Calculated properties

## Pd₂AuTl (space group Fm3̄m, #225)
PET-MAD-S 1.6 (machine-learned potential) results
volume: 17.4 Å³ per atom

## BeHg₃S₄ (space group P4̄3m, #215), under 1 GPa pressure
DFT (LDA) results
hole mass (harmonic mean over directions): 0.818 m_e

## ZrTeSe4 (space group C2/m), -3% biaxial strain in the (100) plane
DFT (LDA) results
volume: 24.6 Å³ per atom

## W₅Ta (space group P4/mmm, #123), -2% (001) biaxial strain
DFT-PBEsol results
density of states within about 0.2 eV of the Fermi level: 0.408 states/eV per atom
energy relative to the unstrained cell: 22.70 meV/atom
mean in-plane stress, positive in tension: -11.68 GPa

## CoIrNiAl (space group Pmmm, #47)
DFT-PBEsol results
formation energy: -0.33 eV per atom

## SnGeO₃ (space group P3̄1m, #162)
r²SCAN+rVV10 results
calculated smallest direct gap: 1.798 eV

## C₇H₈N₂O₂ (space group P1̄, #2)
HSE06+D3(BJ) results
remark: doubtful
hole mass (harmonic mean over directions): 3.090 m_e

## La2PtBi2 (space group P63/mmc)
DFT-PBEsol results
formation energy: -0.97 eV per atom

## Sc2Pt6B (space group Fm-3m)
DFT-r2SCAN results
lattice constant a: 8.181 Å
density: 15.42 g/cm³
mean distance to the nearest neighbour: 2.280 Å

## nickel (Ni), [111] axis strained uniaxially by -0.75%
OFR2 results
net magnetic moment: 0.67 μB per atom
experiment: unstrained Ni (Fm-3m): saturation moment per atom 0.606 μB (extrapolated to 0 K)

## Ni₅Cu (space group P6̄m2, #187), -1.5% (0001) biaxial strain
MEAM (force field) results
volume: 10.8 Å³ per atom

## ZnSb2Te (space group R3m)
r²SCAN+D3(BJ) results
elastic constant C44: 17.08 GPa
Poisson's ratio (Hill average): 0.264

## sodium azide (NaN₃) (space group R3̄m, #166)
rSCAN results
remark: doubtful: it includes the strain energy of another functional's geometry
formation energy: -0.12 eV per atom
experiment: formation enthalpy 21.7 kJ/mol (298.15 K)

## NaClF (space group I4/mmm, #139), -1.6% (110) biaxial strain
DFT-HSE06 results
remark: doubtful: the cell may not be fully relaxed
calculated band gap: 3.72 eV

## TlGaF₆ (space group R3̄, #148)
RPA@r²SCAN results
formation energy: -2.32 eV per atom

## Ru₂NiAl (space group Fm3̄m, #225), -1% (001) biaxial strain
DFT (LDA) results
calculated band gap: 0.00 eV

## TlSnSbBr₆ (space group P312, #149), -2.4% (0001) biaxial strain
PET-OMAD-S (machine-learned potential) results
volume: 36.5 Å³ per atom

## Ti₂MoNi (space group Fm3̄m, #225)
WC results
density of states within about 0.2 eV of the Fermi level: 0.533 states/eV per atom
mean Fermi velocity: 3.384 10⁵ m/s

## Y₄LuP₅ (space group I4/m, #87)
DFT-PBEsol results
volume: 21.6 Å³ per atom

## Sn₄ZrS₁₀ (space group P3̄m1, #164)
rev-vdW-DF2 results
volume: 22.9 Å³ per atom

## MoRu₄Cu (space group I422, #97), lattice parameters set to MoCo₄Cu values
DFT-r2SCAN results
reflectance at 589 nm: 64.65 %
refractive index at 589 nm: 4.636
extinction coefficient at 589 nm: 4.548
refractive index at 193 nm: 1.241
extinction coefficient at 193 nm: 3.026

## TiW₂CrN₄ (space group P3m1, #156), P3m1 site ordering, fraction of unlike pairs = 14%
DFT-PBEsol results
formation energy: -0.83 eV per atom

## xenon (Xe) (space group Fm3̄m, #225)
SCAN+rVV10 results
energy relative to the hcp structure: -0.52 meV/atom

## C8H6N2O2S4 (space group P-1), at 1.5 GPa
rVV10 results
hole mass (harmonic mean over directions): 0.573 m_e